Simulation summary

monoclinic ruthenium platinum nickel silicide RuPtNi2Si4 (space group Pm, monoclinic), uniaxially strained by +3% along [100]
functional: GGA-PBE
density of states within about 0.2 eV of the Fermi level: 0.294 states/eV per atom
energy relative to the unstrained cell: 6.213 meV/atom
uniaxial stress, positive in tension: 5.331 GPa

rhombohedral intermetallic SrAg2ZrSn2 (space group R3m, rhombohedral), (0001) biaxial strain, ε = -0.8%
functional: WC
density of states within about 0.2 eV of the Fermi level: 0.199 states/eV per atom

ε-Ag3Sn (space group Pmmn, orthorhombic), uniaxially strained by +0.8% along [001]
functional: GGA-PBE
density of states within about 0.2 eV of the Fermi level: 0.296 states/eV per atom
energy relative to the unstrained cell: 0.251 meV/atom
uniaxial stress, positive in tension: 0.282 GPa

tetragonal TlAl2CAs (space group P4mm, tetragonal)
functional: GGA-PBE
remark: doubtful
density of states within about 0.2 eV of the Fermi level: 0.090 states/eV per atom

orthorhombic AuTe2I (space group Pmma, orthorhombic)
functional: r²SCAN
remark: doubtful
density of states within about 0.2 eV of the Fermi level: 0.094 states/eV per atom

α-TiO, (001) biaxial strain, ε = +2%
functional: DFT-LDA
density of states within about 0.2 eV of the Fermi level: 0.350 states/eV per atom
energy relative to the unstrained cell: 11.17 meV/atom
mean in-plane stress, positive in tension: 8.303 GPa

Li2InSn (space group Fm-3m), on the lattice of Li2InPb
functional: GGA-PBEsol
remark: doubtful
density of states within about 0.2 eV of the Fermi level: 0.321 states/eV per atom
mean Fermi velocity: 10.82 10⁵ m/s

rhombohedral ordered Zr0.8Ti0.2N (space group R-3m, rhombohedral), (0001) biaxial strain, ε = +0.5%
functional: RPBE
density of states within about 0.2 eV of the Fermi level: 0.346 states/eV per atom